Computed values

## cesium vanadium fluoride (CsVF3) (No. 221)
r2SCAN+U results
total magnetic moment per atom: 0.00 μB/atom

## Ag3InCl6 (P-31c)
r2SCAN+rVV10 results
total magnetic moment per atom: 0.00 μB/atom

## GeIKO6 (No. 149)
r2SCAN results
total magnetic moment per atom: 0.00 μB/atom

## calcium europium oxide (CaEu2O3) (No. 15)
r2SCAN results
total magnetic moment per atom: 2.33 μB/atom

## nickel sulfide (NiS4) (No. 10)
r2SCAN+rVV10 results
total magnetic moment per atom: 0.18 μB/atom

## RbBi2BrF6 (C2/m)
r2SCAN+rVV10 results
total magnetic moment per atom: 0.00 μB/atom

## BO4U (No. 141)
r2SCAN+U results
total magnetic moment per atom: 0.00 μB/atom

## thallium actinium selenide (TlAcSe2) (No. 141)
r2SCANh results
total magnetic moment per atom: 0.00 μB/atom

## LiMg2PCl2 (P-3m1)
r2SCAN+rVV10 results
total magnetic moment per atom: 0.00 μB/atom

## TaV2B2 (Pmc21)
r2SCAN results
total magnetic moment per atom: 0.00 μB/atom

## magnesium scandium aluminum selenide (Mg2ScAlSe5) (No. 156)
r2SCAN+rVV10 results
total magnetic moment per atom: 0.00 μB/atom

## TaSbO4 (C2/c)
PBE results
total magnetic moment per atom: 0.00 μB/atom